Formula; System; Functional; Remark; Initial-state O 1s binding energy relative to the average for oxygen in the defect-free film [eV]; O 1s BE shift (initial state only, same atom, defective minus pristine) [eV]
amorphous Ga2O3; "O atom (neighbours Ga at 1.83 Å (which has 4 O), Ga at 1.94 Å (5 O), Ga at 2.09 Å (5 O); 1.63 Å from the defect) at an O vacancy (charge +2; the missing O was bonded to 3 Ga; nearest metals Ga at 1.9 Å, Ga at 1.9 Å, Ga at 2.0 Å, Ga at 3.1 Å and Ga at 3.2 Å)"; r²SCAN; "not checked against measurements; a learned potential made the glass; without the cell's charged background, about 0.2 eV higher per unit of positive charge; with the core hole its sign may differ"; 0.65; 0.76
amorphous phase of In-Ga-Zn-O with 1:4:1 cation stoichiometry; "O atom (bonded to 2 Ga and 1 Zn; to 2 Ga and 2 Zn without the defect; 3.24 Å from the defect) at interstitial H (charge -1; as a hydroxyl; nearest metals Zn at 2.7 Å, In at 2.7 Å, In at 3.1 Å, Zn at 3.2 Å and Ga at 3.3 Å)"; r²SCAN; "not checked against measurements; a learned potential made the glass; metals trap two of the electrons, and in HSE06 such forms are almost never as stable as charge +1; without the cell's charged background, about 0.2 eV higher per unit of positive charge; with the core hole its sign may differ"; 0.09; -0.28
non-crystalline Ga-Zn oxide of metal composition Ga:Zn = 1:5; "O atom (bonded to 2 Ga and 1 Zn; 1.56 Å from the defect) at an O vacancy (charge +2; the missing O was bonded to 1 Ga and 3 Zn; nearest metals Zn at 2.0 Å, Zn at 2.4 Å, Zn at 2.6 Å, Ga at 2.6 Å and Zn at 3.0 Å)"; r²SCAN; "not checked against measurements; a learned potential made the glass; without the cell's charged background, about 0.2 eV higher per unit of positive charge; with the core hole its sign may differ"; 0.34; 0.52
amorphous phase of In-Ga-Zn-O with 1:3:6 cation stoichiometry; "O atom (bonded to 1 Ga and 2 Zn; to 1 In, 1 Ga and 1 Zn without the defect; 3.77 Å from the defect) at an O vacancy (charge +2; the missing O was bonded to 2 Ga and 2 Zn; nearest metals Zn at 2.1 Å, Ga at 2.5 Å, Zn at 2.5 Å, Ga at 3.3 Å and Ga at 3.3 Å)"; r²SCAN; "not checked against measurements; a learned potential made the glass; includes a lasting rearrangement of the glass; without the cell's charged background, about 0.2 eV higher per unit of positive charge; with the core hole its sign may differ"; -0.61; -0.12